Simulation summary

Crystal  Case  Functional  Remark  XPS chemical shift ΔEb of the Ga 2p level relative to its mean in the defect-free film [eV]
InGaZnO4 in a low-density amorphous state at 5.24 g/cm³  Ga atom (neighbours O at 1.84, 1.89, 1.97 and 2.15 Å; H at 1.65 Å; nearest metal In at 3.03 Å; 1.65 Å from the defect) at an O vacancy holding one H (charge -1; as H on metal; the missing O was bonded to 1 In, 1 Ga and 1 Zn; nearest metals Ga at 1.7 Å, Zn at 1.9 Å, Zn at 2.9 Å, In at 3.2 Å and In at 3.6 Å)  HSE06 ΔSCF on r2SCAN geometries  not checked against measurements; a learned potential made the glass; it may ionize in a larger cell; metals trap two of the electrons, and in HSE06 such forms are almost never as stable as charge +1; without the cell's charged background, about 0.2 eV higher per unit of positive charge  -0.17